r2SCAN+D3(BJ) gives a sheet of ScI3 in R-3 (4 layers) an EA of 4.10 eV.
r²SCAN gives the (100) surface of tetragonal CsK2AsO4 in I-42m, no. 121 (9.6 Å slab) an EA of 1.84 eV.
optPBE-vdW predicts that a (010) thin film of MgCdZn3Te5 (~9 Å thick, indexed on the ordered crystal's axes) has an EA of 3.66 eV.
HSE06 gives a 2D sheet of rhombohedral Sn2PtSe6 in R-3, no. 148 (number of layers: 2) an EA of 4.57 eV.